Computed values

V$_{3}$Cr$_{2}$Pd (P4/mmm); r2SCAN; states at the Fermi level per eV per atom of its element (V 3d): 1.04; states at the Fermi level per eV per atom of its element (Cr 3d): 0.40; states at the Fermi level per eV per atom of its element (Pd 4d): 0.39
Ba$_{3}$CaCu (Pm$\bar{3}$m); r2SCAN; states at the Fermi level per eV per atom of its element (Ba 5d): 0.80; states at the Fermi level per eV per atom of its element (Ca 3d): 0.53; states at the Fermi level per eV per atom of its element (Cu 3d): 0.029
BaSrPdAu (F-43m); r2SCAN; states at the Fermi level per eV per atom of its element (Ba 5d): 0.95; states at the Fermi level per eV per atom of its element (Sr 4d): 0.50; states at the Fermi level per eV per atom of its element (Pd 4d): 0.10; states at the Fermi level per eV per atom of its element (Au 5d): 0.038
Sr$_{2}$Mg$_{17}$ (P6$_{3}$/mmc); r2SCAN; states at the Fermi level per eV per atom of its element (Sr 4d): 1.09
LaPTe (Pnma); r²SCAN+rVV10; states at the Fermi level per eV per atom of its element (La 5d): 0.017; states at the Fermi level per eV per atom of its element (La 4f): 0.012; states at the Fermi level per eV per atom of its element (P 3p): 0.083; states at the Fermi level per eV per atom of its element (Te 5s): 0.002; states at the Fermi level per eV per atom of its element (Te 5p): 0.040
Sr$_{3}$Pt$_{8}$Bi (R3m); r2SCAN; states at the Fermi level per eV per atom of its element (Sr 4d): 0.22; states at the Fermi level per eV per atom of its element (Pt 5d): 0.46; states at the Fermi level per eV per atom of its element (Bi 6s): 0.013; states at the Fermi level per eV per atom of its element (Bi 6p): 0.96
CaY$_{2}$Ir$_{9}$ (R$\bar{3}$m); r2SCAN; states at the Fermi level per eV per atom of its element (Ca 3d): 0.24; states at the Fermi level per eV per atom of its element (Y 4d): 0.24; states at the Fermi level per eV per atom of its element (Ir 5d): 0.98
PrAgSn (P6$_{3}$mc); r2SCAN; states at the Fermi level per eV per atom of its element (Pr 5d): 0.27; states at the Fermi level per eV per atom of its element (Ag 4d): 0.023; states at the Fermi level per eV per atom of its element (Sn 5s): 0.002; states at the Fermi level per eV per atom of its element (Sn 5p): 0.072
LaCuAu11 (C2/m); r2SCAN; states at the Fermi level per eV per atom of its element (La 5d): 0.58; states at the Fermi level per eV per atom of its element (La 4f): 0.094; states at the Fermi level per eV per atom of its element (Cu 3d): 0.12; states at the Fermi level per eV per atom of its element (Au 5d): 0.075
La$_{6}$Ni$_{2}$Al (Immm); r2SCAN; states at the Fermi level per eV per atom of its element (La 5d): 0.75; states at the Fermi level per eV per atom of its element (La 4f): 0.093; states at the Fermi level per eV per atom of its element (Ni 3d): 0.23; states at the Fermi level per eV per atom of its element (Al 3p): 0.31
V$_{3}$SiN (Cmcm); r2SCAN; states at the Fermi level per eV per atom of its element (V 3d): 0.83; states at the Fermi level per eV per atom of its element (Si 3p): 0.057; states at the Fermi level per eV per atom of its element (N 2p): 0.088
TaRuPt$_{2}$ (I4/mmm); r2SCAN; states at the Fermi level per eV per atom of its element (Ta 5d): 0.24; states at the Fermi level per eV per atom of its element (Ru 4d): 0.72; states at the Fermi level per eV per atom of its element (Pt 5d): 0.30
URh5Zn2 (I4/mmm); r2SCAN; states at the Fermi level per eV per atom of its element (U 6d): 0.13; states at the Fermi level per eV per atom of its element (U 5f): 0.45; states at the Fermi level per eV per atom of its element (Rh 4d): 0.60; states at the Fermi level per eV per atom of its element (Zn 3d): 0.009
Y$_{2}$Ru$_{5}$Ga$_{9}$ (I4/mmm); r2SCAN; states at the Fermi level per eV per atom of its element (Y 4d): 0.16; states at the Fermi level per eV per atom of its element (Ru 4d): 0.35; states at the Fermi level per eV per atom of its element (Ga 4s): 0.007; states at the Fermi level per eV per atom of its element (Ga 4p): 0.074
LaPd$_{2}$Au$_{4}$ (I4/mmm); r2SCAN; states at the Fermi level per eV per atom of its element (La 5d): 0.77; states at the Fermi level per eV per atom of its element (La 4f): 0.074; states at the Fermi level per eV per atom of its element (Pd 4d): 0.25; states at the Fermi level per eV per atom of its element (Au 5d): 0.065
La$_{2}$MgFeC (P4/mmm); r2SCAN; states at the Fermi level per eV per atom of its element (La 5d): 1.04; states at the Fermi level per eV per atom of its element (La 4f): 0.095; states at the Fermi level per eV per atom of its element (Fe 3d): 0.74; states at the Fermi level per eV per atom of its element (C 2p): 0.16